First-principles data

- Rb₂UI₂Br₄ (space group #12): r2SCAN+U average partial charge on rubidium by Bader partitioning 0.88 e, average partial charge on uranium by Bader partitioning 2.18 e, average partial charge on iodine by Bader partitioning -0.64 e, average partial charge on bromine by Bader partitioning -0.66 e